Calculated properties

According to DFT-r2SCAN, Bi₂NiPd₈Pt [C2/m] has a density of states within about 0.4 eV of the Fermi energy of 0.825 states/eV per atom.